At the rVV10 level, Va_Te^0 (site 1 of 4) in VPt3Te8 [No. 164] (36 atoms per supercell) shows an average displacement of first-nearest-neighbor atoms away from the defect site of 0.277 Å and a largest displacement of a host atom of 0.295 Å.

According to r²SCAN, Y_Al^0 in Y3CuGa2Al3 [No. 157] (27 atoms per supercell) has an average displacement of first-nearest-neighbor atoms away from the defect site of 0.104 Å and a largest displacement of a host atom of 0.140 Å.

At the r²SCAN level, a neutral Pb-on-Sn antisite (site 1 of 3) in Pb4Sn3S5Se2 [Cm] (42-atom cell) shows an average displacement of first-nearest-neighbor atoms away from the defect site of 0.055 Å and a largest displacement of a host atom of 0.114 Å.

According to r²SCAN, Va_Al^0 (next to 10 Al and 2 Ni) in NiAl8 [No. 139] (27 atoms per supercell) has an average displacement of first-nearest-neighbor atoms away from the defect site of -0.041 Å and a largest displacement of a host atom of 0.363 Å.

At the r²SCAN level, Va_N^0 in CaZrN2 [No. 166] (28 atoms per supercell) shows an average displacement of first-nearest-neighbor atoms away from the defect site of 0.083 Å and a largest displacement of a host atom of 0.123 Å.

At the r²SCAN level, Va_Zn^0 (site 2 of 3) in MgCd2Zn3Te6 [No. 25] (24 atoms per supercell) shows an average displacement of first-nearest-neighbor atoms away from the defect site of -0.109 Å and a largest displacement of a host atom of 0.146 Å.

At the r²SCAN level, a neutral Li vacancy in Li6PO5Cl [F-43m] (52-atom cell) shows an average displacement of first-nearest-neighbor atoms away from the defect site of 0.087 Å and a largest displacement of a host atom of 0.279 Å.

At the r²SCAN level, Va_Ag^0 (site 2 of 2) in LiAg3I4 [No. 121] (32 atoms per supercell) shows an average displacement of first-nearest-neighbor atoms away from the defect site of -0.126 Å and a largest displacement of a host atom of 0.148 Å.

According to r²SCAN, Va_Se^0 (site 2 of 2) in La6PtSe3S2 [No. 2] (36 atoms per supercell) has an average displacement of first-nearest-neighbor atoms away from the defect site of -0.001 Å and a largest displacement of a host atom of 0.031 Å.

According to r²SCAN, Ni_Zn^0 in BaNi3Zn2 [No. 191] (36 atoms per supercell) has an average displacement of first-nearest-neighbor atoms away from the defect site of -0.032 Å and a largest displacement of a host atom of 0.064 Å.

According to r²SCAN, Ag_Pt^0 in PtAgCu3 [No. 107] (25 atoms per supercell) has an average displacement of first-nearest-neighbor atoms away from the defect site of 0.014 Å and a largest displacement of a host atom of 0.027 Å.

According to HSE06, Va_O^0 in CsO4Br [No. 141] (24 atoms per supercell) has an average displacement of first-nearest-neighbor atoms away from the defect site of -0.165 Å and a largest displacement of a host atom of 0.463 Å.

According to r²SCAN, Va_Ca^0 in Ca2Ir4ZnGe3 [No. 115] (30 atoms per supercell) has an average displacement of first-nearest-neighbor atoms away from the defect site of -0.020 Å and a largest displacement of a host atom of 0.076 Å.

According to r²SCAN, Va_Si^0 (site 2 of 3) in Sr3La3Si4 [No. 5] (30 atoms per supercell) has an average displacement of first-nearest-neighbor atoms away from the defect site of -0.443 Å and a largest displacement of a host atom of 0.443 Å.

According to HSE06, Va_Se^0 (next to 3 Cd and 1 Mg) in Mg2Cd2Se3Te [No. 8] (32 atoms per supercell) has an average displacement of first-nearest-neighbor atoms away from the defect site of -0.271 Å and a largest displacement of a host atom of 0.781 Å.

According to r²SCAN, Va_Sb^0 (site 4 of 6) in InAl5Sb6 [No. 156] (48 atoms per supercell) has an average displacement of first-nearest-neighbor atoms away from the defect site of -0.250 Å and a largest displacement of a host atom of 0.833 Å.